First-principles data

r²SCAN run on Cu3InO6 (Cm, #8) finished: formation enthalpy = -0.8 eV per atom